According to PBEsol, a sheet of TaReSe4 has an ionisation energy of 5.27 eV. According to HSE06@PBE, a nanosheet of Hf1 S1 Se1 has an ionisation energy of 6.12 eV. According to HSE06@PBE, a nanosheet of molybdenum diselenide (+1% equibiaxial in-plane strain) has an ionisation energy of 5.45 eV. According to r2SCAN+SOC, a sheet of WSSe (+2% biaxial strain in its plane) (remark: doubtful) has an ionisation energy of 5.15 eV. At the HSE06 level, a nanosheet of germanium selenide shows an ionisation energy of 4.41 eV. At the PBEsol level, a nanosheet of As1 P1 (-0.75% equibiaxial in-plane strain) shows an ionisation energy of 4.44 eV. According to HSE06, a sheet of ZrS2 (+4% uniaxial strain along a shortest lattice vector, other dimensions held) has an ionisation energy of 7.07 eV. At the PBE level, a nanosheet of S1 Se1 Sn1 (remark: doubtful) shows an ionisation energy of 6.03 eV. At the PBE level, a nanosheet of ordered GaSe₀.₅S₀.₅ (remark: doubtful) shows an ionisation energy of 5.91 eV. At the LDA level, a nanosheet of indium(I) bromide shows an ionisation energy of 5.03 eV. At the PBEsol level, a nanosheet of ordered WSe₁.₅S₀.₅ (uniaxially strained by +3% along a shortest lattice vector) shows an ionisation energy of 5.33 eV. According to HSE06@PBE, a sheet of Ba5SnO6 (remark: doubtful) has an ionisation energy of 2.27 eV. At the PBE level, a sheet of W2MoS6 (+4.8% uniaxial strain along a shortest lattice vector, other dimensions held) shows an ionisation energy of 5.68 eV. According to RPBE, a nanosheet of Ge1 S4 Sb2 (remark: doubtful) has an ionisation energy of 4.89 eV. According to PBE+U, a nanosheet of chromium oxybromide (-3% equibiaxial in-plane strain) has an ionisation energy of 5.94 eV. According to LAK, a nanosheet of ordered SnS₁.₅Se₀.₅ (remark: doubtful) has an ionisation energy of 6.77 eV.